Computed values

Task: estimate the PBEsol result for hexagonal ScTe (P63/mmc, #194).
Answer: bulk modulus 72 GPa

Task: estimate the r2SCAN result for rhombohedral HfOZr3 (R-3, #148).
Answer: bulk modulus 132 GPa

Task: estimate the r2SCAN result for tetragonal CuTiW (P4/nmm, #129).
Answer: bulk modulus 194 GPa

Task: estimate the r2SCAN result for rhombohedral Hf3La4O12 (R-3, #148).
Answer: bulk modulus 153 GPa

Q: What does r²SCAN+U give for triclinic Li4Mn3O10Ti2 (P-1, #2)?
A: The bulk modulus is 100 GPa.

Q: What does r2SCAN give for hexagonal BaO12SeSi3Sm4 (P-6, #174)?
A: The bulk modulus is 121 GPa.

Q: What does r2SCAN give for MnSn4 (I4/mmm)?
A: The bulk modulus is 55 GPa.

Task: estimate the r2SCAN result for trigonal Au6Ca2Sb (P-3, #147).
Answer: bulk modulus 88 GPa

Q: What does r²SCAN+rVV10 give for MgCd2Se2S (Imm2)?
A: The bulk modulus is 55 GPa.

Task: estimate the r2SCAN result for cubic Laves phase CaPd2.
Answer: bulk modulus 105 GPa

Task: estimate the r2SCAN result for hexagonal Ba3C3IrN3 (P63/m, #176).
Answer: bulk modulus 55 GPa

Q: What does r²SCAN+rVV10 give for monoclinic Ag3BaSb2 (C2/m, #12)?
A: The bulk modulus is 57 GPa.

Task: estimate the r²SCAN+rVV10 result for rhombohedral S4TeZn5 (R3m, #160).
Answer: bulk modulus 73 GPa

Task: estimate the PBEsol result for orthorhombic C3Nb2Zr (Immm, #71).
Answer: bulk modulus 292 GPa

Q: What does r²SCAN+rVV10 give for cubic C6Cs2FeMgN6 (Fm-3m, #225)?
A: The bulk modulus is 58 GPa.

Task: estimate the r2SCAN result for cubic AuCa4Mg (F-43m, #216).
Answer: bulk modulus 29 GPa